First-principles data

crystal  space group  system  theory  result
B<sub>6</sub>P<sub>2</sub>AsSb<sub>3</sub>  P3m1  ε<sub>biax</sub> = -2.4% in the (10-10) plane, all other strains zero  PBEsol  strain energy per atom 19.00 meV atom⁻¹; mean in-plane stress (negative in compression) -8.981 GPa
plumbous oxide (PbO)  Imm2  -0.8% equibiaxial strain in (001)  r²SCAN  strain energy per atom 0.744 meV atom⁻¹; mean in-plane stress (negative in compression) -0.675 GPa
GaAl3AsSb3  R3m  +3% uniaxial strain along [1-100], other dimensions held  PET-OMat-S+D3(BJ) (machine-learned potential)  strain energy per atom 7.536 meV atom⁻¹; uniaxial stress σ (positive in tension) 2.877 GPa
HfZrGe<sub>2</sub>O<sub>8</sub>  I-4m2  +1.5% equibiaxial strain in (100)  PBEsol  strain energy per atom 7.518 meV atom⁻¹; mean in-plane stress (negative in compression) 6.686 GPa
B5N3PAs  Imm2  +1.5% biaxial strain in the (100) plane  PBEsol  strain energy per atom 6.783 meV atom⁻¹; mean in-plane stress (negative in compression) 8.808 GPa
InAl<sub>4</sub>P<sub>3</sub>As<sub>2</sub>  Imm2  ε<sub>biax</sub> = -3.6% in the (001) plane, all other strains zero  r²SCAN  strain energy per atom 35.33 meV atom⁻¹; mean in-plane stress (negative in compression) -7.559 GPa
RuCoNiAl3  P4mm  +2% biaxial strain in the (110) plane, other dimensions held  MACE-MPA-0 (machine-learned potential)  strain energy per atom 12.27 meV atom⁻¹; mean in-plane stress (negative in compression) 7.423 GPa
Al<sub>5</sub>As<sub>3</sub>Sb<sub>2</sub>  Imm2  +2% equibiaxial strain in (001)  PBEsol  strain energy per atom 5.621 meV atom⁻¹; mean in-plane stress (negative in compression) 1.763 GPa